VMnPd6 [P4/mmm], at 10 GPa | PBEsol | elastic constant C13: 209.3 GPa | elastic constant C33: 328.0 GPa | elastic constant C44: 143.4 GPa | largest spin moment on one atom: 3.895 μB | Poisson's ratio (Hill average): 0.324 | longitudinal speed of sound in a polycrystal: 5.797 km/s